Calculated properties

[PBEsol0] CsBiSeS (Cm, no. 8) (remark: doubtful: it includes the strain energy of another functional's geometry): mixing energy relative to CsBiSe2 and CsBiS2 in the R3m structure = 5.992 meV atom⁻¹